First-principles data

Compound  Space group  System  Theory  Remark  Result
H atom transfer from adsorbed SiH₂F to the Si-terminated CoSi₂(111) surface, leaving SiHF*  -  -  harmonic transition-state theory on optB88-vdW//rev-vdW-DF2  the same calculation in rev-vdW-DF2 missed its lab check on barriers  log10(k_1/s⁻¹), forward step, T = 200 °C 10.3; log10(k_1/s⁻¹), forward step, T = 300 °C 10.7; log10(k_1/s⁻¹), forward step, T = 400 °C 10.9; log10 of the reverse rate constant in s⁻¹ at 300 °C, per site at unit coverages 8.4
gaseous CF2CO  -  10 Pa in 100 Pa of N2  unimolecular rate theory on r2SCAN-D4//PBE0-D3(BJ)  the same calculation in ωB97M-V missed its lab check on main-group rates; faster routes may be missing  log10 of an upper bound on the total one-step unimolecular decomposition rate in s⁻¹ at 100 °C 3.1; log10 of an upper bound on the total one-step unimolecular decomposition rate in s⁻¹ at 200 °C 4.4; log10 of an upper bound on the total one-step unimolecular decomposition rate in s⁻¹ at 300 °C 5.1; log10 of an upper bound on the total one-step unimolecular decomposition rate in s⁻¹ at 400 °C 5.6
an O dangling bond (backed by two Hf) with added H near the interface of amorphous HfO2 on monolayer WSe2  -  1.6 Å into the amorphous HfO2 from interface 1  HSE06+D3(BJ)  one site in one model; shallow levels aren't counted; a lower structure may be missing  lowest-energy charge state throughout the monolayer WSe₂ gap 0.00 e
a-In–Ga–Zn–O with cation ratio In:Ga:Zn = 5:1:3  -  O atom (bonded to 1 In, 1 Ga and 1 Zn; 3.25 Å from the defect) at interstitial H (charge +1; as a hydroxyl; nearest metals Ga at 2.4 Å, Zn at 2.5 Å, Zn at 2.6 Å, Zn at 3.1 Å and Ga at 3.2 Å)  DFT (r2SCAN)  such values missed their lab check; a learned potential made the glass; includes a lasting rearrangement of the glass  C_Q (e²qQ/h) of ¹⁷O 4.80 MHz; electric field gradient asymmetry parameter 0.36
theta-copper dialuminide  No. 140  Si atom occupying a Cu lattice site  RPBE  not checked against measurements  lowest eigenvalue of the elastic dipole tensor (positive for lattice expansion) 1.3 eV; P_2, elastic dipole tensor eigenvalue with P_1 ≤ P_2 ≤ P_3 (positive for expansion) 1.3 eV; elastic dipole tensor, max. principal value (> 0 for expansion) 3.6 eV
free-standing (110) slab of tetragonal (P42/nmc) HfO₂ with 6 cation layers  -  indexed on a 3.6 × 3.6 × 5.2 Å cell, at +1.5% biaxial strain, bare, held to its symmetry  one-shot HSE06 on r2SCAN+rVV10 orbitals and geometries  this method missed its lab check; keeps its phase only while its symmetry is held; the k-mesh can miss a band edge  ionisation energy from the bulk band edge (mean of both faces) 8.85 eV
SiClF* → SiCl* + F* on Si-terminated C54-TiSi₂(111) (17.6 preadsorbed Si/nm²)  -  1.36 nm² cell  harmonic transition-state theory on RPBE//rev-vdW-DF2  the surface itself rearranges; the layer rearranges into a lower form than its reference; the layer has a lower arrangement that the search missed; the search may have missed a lower arrangement of the layer  log10(k_1/s⁻¹), forward step, T = 200 °C 1.1; log10(k_1/s⁻¹), forward step, T = 300 °C 3.2; log10(k_1/s⁻¹), forward step, T = 400 °C 4.6
gas-phase reaction SiMe3(NHSiMe3) + NH3 → SiMe2(NH2)(NHSiMe3) + CH4  -  -  transition-state theory on r2SCAN-D4//PBE0-D3(BJ)  not checked against measurements; the barrier from the reactants' complex may be much higher  log10 of the effective first-order rate constant in s⁻¹ for 100 Pa of coreactant at 200 °C -19.4; log10 of the effective first-order rate constant in s⁻¹ for 100 Pa of coreactant at 300 °C -15.7; log10 of the effective first-order rate constant in s⁻¹ for 100 Pa of coreactant at 400 °C -13.0